ZrPtSe$_{2}$Te$_{2}$ (space group P3m1, trigonal), uniaxially strained by -0.75% along [11$\bar{2}$0] / r2SCAN+D3(BJ) / electronic density of states near the Fermi level (within about 0.2 eV): 0.172 states/eV per atom / total energy per atom referenced to zero strain: 0.483 meV per atom / longitudinal stress in uniaxial tension (+) or compression (−): -0.754 GPa
cobalt digermanide (CoGe$_{2}$) (space group Fm$\bar{3}$m, cubic) / DFT-PBEsol / highest Γ-point phonon frequency of the simulation cell: 248.9 1/cm
TaNbCu3Ru3 (space group P4mm) / PET-OMAD-S (machine-learned potential) / softest optical mode frequency at q = 0 (negative if unstable): 102.0 1/cm
ordered Sr$_{0.75}$Ca$_{0.25}$H$_{2}$ (space group I4/mmm, tetragonal) / DFT-PBEsol / formation energy per atom: -0.6 eV atom⁻¹
Cd$_{3}$Zn$_{3}$S$_{2}$Se$_{4}$ (space group P3m1, trigonal), uniaxially strained by -1.6% along [1$\bar{1}$00] / DFT-r2SCAN / calculated energy gap: 1.2 eV
Sr$_{2}$Co$_{3}$Ge (space group R$\bar{3}$m, rhombohedral) / DFT-HSE06 (remark: doubtful: the cell isn't fully relaxed) / electronic density of states near the Fermi level (within about 0.2 eV): 0.445 states/eV per atom / spin polarization near E$_{F}$: -14.92 % / elastic stiffness coefficient c$_{11}$: 37.81 GPa / elastic stiffness coefficient c$_{12}$: 118.4 GPa / elastic stiffness coefficient c$_{13}$: 16.71 GPa / elastic stiffness coefficient c$_{33}$: 90.92 GPa
ordered Al$_{0.5}$Ga$_{0.5}$ (space group Cm, monoclinic) / DFT-PBEsol / mean atomic volume: 22 Å^3/atom
NbCd$_{3}$ (space group Pm$\bar{3}$m, cubic), with the lattice vectors of NbIr$_{3}$ / DFT-PBEsol / electron-phonon coupling constant λ: 0.095 / conduction-electron mean free path at room temperature: 30.50 nm
ordered KNa$_{0.5}$Li$_{0.5}$Te$_{0.75}$Se$_{0.25}$ (space group Fmm2, orthorhombic) / DFT-PBEsol (remark: doubtful) / reciprocal of the direction-averaged inverse hole effective mass: 0.688 m0
ordered Mo$_{0.25}$W$_{0.75}$ (space group P4/mmm, tetragonal) / DFT-r2SCAN / mean atomic volume: 16 Å^3/atom
Y$_{2}$SSeH$_{2}$ (space group P$\bar{3}$m1, trigonal) / vdW-DF3-opt2 / reciprocal of the direction-averaged inverse hole effective mass: 0.236 m0 / shear modulus (VRH average): 71.54 GPa / VRH Young's modulus: 170.1 GPa / elastic stiffness coefficient c$_{11}$: 190.3 GPa / elastic stiffness coefficient c$_{12}$: 48.65 GPa
MnMoN$_{2}$ (space group P6$_{3}$/mmc, hexagonal) / SevenNet-0 (machine-learned potential) (remark: not the ground state) / formation energy per atom: -0.4 eV atom⁻¹
InAl$_{5}$Sb$_{6}$ (space group C222, orthorhombic) / DFT-HSE06 / calculated energy gap: 1.7 eV
ordered Hf$_{0.25}$Zr$_{0.75}$C (space group Cmmm, orthorhombic) / r2SCAN-L / mean atomic volume: 13 Å^3/atom
InFeB$_{2}$O$_{6}$ (space group R$\bar{3}$, rhombohedral), uniaxially strained by +1% along [11$\bar{2}$0] / DFT-r2SCAN (remark: not the ground state) / calculated energy gap: 1.7 eV
ordered Cd$_{0.25}$Zn$_{0.75}$Se$_{0.75}$Te$_{0.25}$ (space group Pmm2, orthorhombic), uniaxially strained by +1.2% along [010] / Stillinger-Weber (force field) / softest optical mode frequency at q = 0 (negative if unstable): 62.02 1/cm
InGa2P2As (space group I-4m2), at 1.5 GPa / DFT-HSE06 / calculated energy gap: 1.7 eV
Sr$_{2}$Bi$_{2}$O$_{7}$ (space group Imma, orthorhombic), uniaxially strained by -1.6% along [001] / M06-SX / calculated energy gap: 2.3 eV
NaMg$_{2}$AlTe$_{4}$ (space group I$\bar{4}$2m, tetragonal) / PET-MAD-S 1.6 (machine-learned potential) / shear modulus (VRH average): 11.29 GPa / VRH Young's modulus: 30.29 GPa / elastic stiffness coefficient c$_{11}$: 46.17 GPa / elastic stiffness coefficient c$_{12}$: 25.88 GPa / elastic stiffness coefficient c$_{13}$: 27.69 GPa / elastic stiffness coefficient c$_{33}$: 34.76 GPa
Ta$_{2}$NbCo$_{6}$Ga$_{3}$ (space group Immm, orthorhombic) / DFT-r2SCAN / mean atomic volume: 13 Å^3/atom
Sn$_{2}$ZrSe$_{6}$ (space group R$\bar{3}$, rhombohedral) / HSE06+D3(BJ) / mean atomic volume: 25 Å^3/atom
YZr$_{2}$Rh (space group P4mm, tetragonal) / MACE-MPA-0 (machine-learned potential) / mean atomic volume: 22 Å^3/atom
ScRu$_{2}$Ga (space group Fm$\bar{3}$m, cubic) / DFT-HSE06 (remark: doubtful: it includes the strain energy of another functional's geometry) / formation energy per atom: -0.6 eV atom⁻¹
CoRh2Pt (space group I-4m2), on the lattice of RuRh2Pt / DFT-PBEsol / softest optical mode frequency at q = 0 (negative if unstable): 133.5 1/cm